Computed values

- MgPt2In [I4/mmm, tetragonal]: HSE (remark: doubtful: it includes the strain energy of another functional's geometry) E_f -0.8 eV/atom
- CaAu2Zn5 [Immm, orthorhombic]: GGA-PBEsol E_f -0.3 eV/atom
- Hg2Zn8S2Te5Se3 [C2, monoclinic]: vdW-DF2 (remark: doubtful: it includes the strain energy of another functional's geometry) E_f -0.6 eV/atom
- IrNiSi4 [R-3m, rhombohedral]: r²SCAN E_f -0.4 eV/atom
- CsPbTlCl6 [P312, trigonal]: GGA-PBEsol E_f -1.2 eV/atom
- TaNb4N5 [Cm]: r²SCAN E_f -1.4 eV/atom
- InAs [P42/mnm]: r2SCAN+D3(BJ) (remark: doubtful: it includes the strain energy of another functional's geometry) E_f -0.3 eV/atom; vs experimental value: InAs (F-43m): formation enthalpy -58.6 kJ/mol (298 K)
- LaPd5Al2 [I4/mmm, tetragonal]: GGA-PBEsol E_f -0.9 eV/atom
- MgGeO3 (magnesium metagermanate) [Cm, monoclinic]: MACE-MPA-0 (machine-learned potential) E_f -2.1 eV/atom; vs experimental value: MgGeO3 (phase not stated): formation enthalpy -1208.3 kJ/mol (298 K)
- Ca2Zn3In [Cm, monoclinic]: r²SCAN E_f -0.4 eV/atom
- NiAuSn2 [Pmmn, orthorhombic]: GGA-PBEsol E_f -0.2 eV/atom
- Ce2Br5 [P21/m, monoclinic]: r²SCAN E_f -2.3 eV/atom
- TaRu3Si2 [P4/mmm, tetragonal]: GGA-PBEsol E_f -0.6 eV/atom
- GaAl2B2P4N [Imm2, orthorhombic]: r²SCAN E_f -0.4 eV/atom
- SrAuZn3 [I4mm, tetragonal]: GGA-PBEsol E_f -0.4 eV/atom
- Ta4Mo [I4/m, tetragonal]: OFR2 (remark: doubtful: it includes the strain energy of another functional's geometry) E_f -0.1 eV/atom